First-principles data

[optB88-vdW//rev-vdW-DF2] MoCl₅(ads) on H-precovered Mo(321) with an H areal density of 10.8 × 10^14 cm⁻², simulation cell of 1.11 nm² in the surface plane (remark: the same calculation in rev-vdW-DF2 missed its lab check on clean surfaces; the layer rearranges into a higher form than its reference, and a lower one may exist; it may split as it lands): adsorption energy (negative if bound) = -4.65 eV
[r²SCAN-D4//ωB97X-D3(BJ)] gaseous Ru(O2CH)⁻, quintet, anion of: (formato)ruthenium (remark: the triplet is spin-contaminated, so the true gap may differ much): electronic energy of the triplet relative to the quintet = 0.44 eV
[rev-vdW-DF2] cyclo[CCH(O)CH₂CH₂CCHCH₂CH₂](ads) + O(ads) → cyclo[CCH(O)CH₂CH₂CCHCH₂CH](ads) + OH(ads) on Ir(111) (remark: this method missed its lab check): activation barrier from the separately adsorbed reactants = 0.94 eV
[HSE06 on r²SCAN geometries] low-density a-InGaZnO₄ model with ρ = 5.24 g·cm⁻³, In atom (bonded to 5 O at 2.05 to 2.20 Å), undefected host, quenched structure no. 4 (remark: such values missed their lab check, which had only other elements; a learned potential made the glass): quadrupole coupling C_Q of ¹¹⁵In = -163 MHz
[HSE] a Si vacancy near the interface of pseudomorphic Si0.75Ge0.25 on Si(001), 3.4 Å into the Si from interface 1, at a site bonded to 4 Si (remark: one site in one model; a nearby site is lower; a lower state of another sort isn't counted; this method missed its lab check): transition level above valence band of Si0.75Ge0.25 (0/-1) = 0.47 eV, transition level below conduction band of Si0.75Ge0.25 (0/-1) = 0.45 eV, transition level above valence band of Si (0/-1) = 0.73 eV, transition level below conduction band of Si (0/-1) = 0.40 eV
[B2GP-PLYP-D3(BJ)//ωB97X-D3(BJ)] the gas-phase dissociative ionization e⁻ + SnMe2I → SnMeI + CH3⁺ + 2 e⁻ (remark: not checked against measurements): thermochemical threshold energy at 0 K = 11.08 eV
[r²SCAN+rVV10//rev-vdW-DF2] reaction Al(N(CH3)2)2(iPr-amd)* → Al(N(CH3)2)2* + iPr-amd* on Al-terminated θ-CuAl2(001), iPr-amd: N,N'-diisopropylacetamidinate (remark: this method puts whole depositions too far uphill): reaction energy (each species adsorbed separately) = -0.08 eV
[r²SCAN+rVV10] FeCp2 adsorbed on bare Cu(111), molecular adsorption, coverage 1.14 nm⁻²: net Bader charge on the adsorbate = 0.03 e, work function change on adsorption = -1.12 eV
[HSE] BaMg₂Ge₂ [I4/mmm, tetragonal], relaxed using the r2SCAN functional: mean Fermi velocity = 5.18 ×10⁵ m/s
[ωB97M-V//r²SCAN+rVV10] AlMe2Cl adsorbed on hydroxylated α-Al2O3(0001), with 15.3 bridging OH per nm², molecular adsorption, coverage 0.73 nm⁻² (remark: not checked against measurements): adsorption energy (against half a free [AlMe2Cl]2 molecule) = -1.32 eV
[r²SCAN+rVV10] TiN(001)/P4mm-PbTiO₃(001)/TiN(001) capacitor under short-circuit boundary conditions, 17 cation planes thick, ending in TiO2, rock-salt TiN strained to fit the film, abrupt single-domain model, planes counted from the interface that the polarization points away from (remark: not checked against measurements; the electrode is strained by up to 8.1%): out-of-plane polar cation-anion offset in cation plane 13 = 0.24 Å, out-of-plane polar cation-anion offset in cation plane 14 = 0.27 Å, out-of-plane polar cation-anion offset in cation plane 15 = 0.18 Å, out-of-plane polar cation-anion offset in cation plane 16 = 0.18 Å, out-of-plane polar cation-anion offset in cation plane 17 = 0.07 Å
[LDA] polar orthorhombic (Pca21) HfO2 with Ti on 6.25% of the cation sites, (001) film at -2% biaxial strain, one quasi-random Hf30Ti2O64 cell, lowest unconstrained path found for polarization reversal in 32 formula units (remark: not checked against measurements; the path passes a structure below both polar states): switching barrier = 31.9 meV per formula unit
[r²SCAN] wurtzite GaN, point defect Mn_Ga, spin-polarized, total moment 2 μB at charge state +2 and 3 μB at charge state +1: mass-weighted displacement ΔQ between the charge states (+2/+1) = 1.32 amu^½ Å, largest displacement of an atom between the charge states (+2/+1) = 0.13 Å
[optB88-vdW//rev-vdW-DF2] C2H6 adsorbed on Si-terminated tetragonal MoSi2(112) (remark: the same calculation in rev-vdW-DF2 missed its lab check): adsorption energy (negative if bound) = -0.29 eV, formation energy (against CH4(g) and H2(g)) = 0.42 eV
[rev-vdW-DF2] CH₃CHCH* → CH₃CCH* + H* on Ru(0001) (remark: not checked against measurements): reaction energy (each species adsorbed separately) = -0.52 eV
[r²SCAN] HfO₂ (Pbcn, SG 60), epitaxially strained to the (001) plane of the polar phase at +2% biaxial strain, in its own lowest-energy orientation (remark: not checked against measurements): shortest edge of the pseudocubic cell = 5.130 Å, middle edge of the pseudocubic cell = 5.352 Å, longest edge of the pseudocubic cell = 5.544 Å